DFT results

TiTaRu₂(110) slab (Fm3̄m, cubic), 8.8 Å film by DFT-PBEsol => work function Φ 4.6 eV
rock-salt NbC (Fm-3m), (001) surface, 13.4 Å film by DFT (LDA) => work function Φ 4.0 eV [experiment: NbC (Fm-3m): work function = 4.02 eV (298 K)]
InSb (Pmmn), (010) surface, 15.2 Å film by r2SCAN+D3(BJ) => work function Φ 4.4 eV [experiment: InSb (F-43m): work function = 4.77 eV (300 K, photoelectric emission)]
Sb₂Te₃, Sb(Te)[0] (3-fold site) in a sheet, 35-atom cell by DFT-HSE06 (remark: doubtful) => work function Φ 5.3 eV
Fe2O3 (R-3c), (0001) surface, 8.8 Å film by DFT-PBEsol => work function Φ 3.8 eV [experiment: Fe2O3 (α, R-3c): work function = 4.5 eV (single crystal, (0001) face, ion-bombarded surface)]
TaZrN(100) slab (P4/nmm, tetragonal), 4.6 Å film by DFT-PBE => work function Φ 3.5 eV
B2 FeRh (Pm-3m), (110) surface, 10.6 Å film by optB88-vdW => work function Φ 4.8 eV
Li₄OI₂, v(I)[0] in a sheet, 28-atom cell by DFT-PBEsol => work function Φ 2.9 eV
CuAl₃(010) slab (R3̄m, rhombohedral), 8.4 Å film by DFT-r2SCAN => work function Φ 4.1 eV
MoFe₂B₄(001) slab (Immm, orthorhombic), 6.3 Å film by DFT-PBEsol => work function Φ 4.7 eV
TiSnS2Te2, sheet by DFT-PBE (remark: doubtful) => work function Φ 5.4 eV
Ru(0001) slab, 12.9 Å film by PBEsol+SOC => work function Φ 5.1 eV [experiment: work function = 5.52 eV (single crystal, (0001) face, photoemission)]